Simulation summary

r2SCAN+rVV10 gives a shorted capacitor of wurtzite Al0.67Sc0.33N (0001) between Mo(110) electrodes (8 cation planes thick, ordered alloy with zigzag chains of the rarer cation, bcc Mo strained to fit the film, abrupt single-domain model, with Ta in place of the metal of the electrode's first plane at its top interface, polarized toward the top interface, at the interface that the polarization points away from) (remark: not checked against measurements) a height of the first electrode layer above the film's outermost cations of 2.55 Å, an intralayer buckling of the electrode's 1st layer of 0.29 Å, a Bader charge summed over the near half of the electrode, per interface area of 3.35 e/nm², an average Bader charge of the film's outermost N atoms of -2.01 e and a largest outward offset of the film's N from its terminal cation layer of 0.85 Å. ωB97M-V//r2SCAN+rVV10 gives the reaction O-H* + Si2Cl6 → O-Si(SiCl3)Cl2* + HCl (first ligand exchange; SiCl3 = trichlorosilyl) on amorphous InGaZnO4 with 6.9 OH per nm² (1.16 nm² cell) (remark: r2SCAN+rVV10 missed its lab check on barriers; a barrierless path may exist; a higher saddle may lie on the way; a lower path may exist; a more strongly bound state lies off this path; one patch of a glass that a learned potential made) a ΔE‡ (from the adsorbed state) of 0.77 eV and an energetic span δE, max(E_j − E_i) with state j after state i, desorption included of 0.77 eV.